Computed values

DFT (PBE) run on Li3AuS2 (space group Ibam), (010) surface, 16.9 Å film finished: calculated band gap = 2.07 eV
HSE03 run on ilmenite NiO3Ti finished: calculated band gap = 3.72 eV
HSE06@PBE run on Br5CdClCs2Pb (space group Pmmm) finished: calculated band gap = 1.38 eV
PBEsol+D3(BJ) run on AlSe (space group C2/m), 2D sheet, 4 monolayers finished: calculated band gap = 1.21 eV
DFT (PBE) run on HfNbC2 (space group Pmmn) finished: calculated band gap = 0.00 eV
HSE06@PBE run on chalcopyrite AgGaSe2 (space group I-42d), (110) slab, 8.4 Å thick film finished: calculated band gap = 2.37 eV [observed: bulk AgGaSe2 (I-42d): band gap = 1.8 eV]
HSE06@PBE run on ordered Mg0.5Zn0.5O (space group R3m), (11-20) slab, 4.9 Å thick film finished: calculated band gap = 3.68 eV [observed: Mg0.5Zn0.5O (alloy): band gap = 4.5 eV (film, metastable solid solution)]
r2SCAN meta-GGA run on V3GeN (space group Cmcm), (110) surface, 8.6 Å film finished: calculated band gap = 0.00 eV
HSE06@PBE run on S2Se4Sn3 (space group C2/m), 2D sheet, 1-layer finished: calculated band gap = 1.81 eV
DFT-LDA run on ordered Hg0.5Zn0.5F2, (100)-oriented slab, thickness ≈ 10 Å, indexed as {110} in the underlying tetragonal cell, Br substituted for the outermost F finished: calculated band gap = 0.00 eV
LDA+U run on CaCu2O3 (space group Pmmn) finished: calculated band gap = 0.00 eV
DFT (PBEsol) run on Al4N6ScY (space group Pm) finished: calculated band gap = 1.22 eV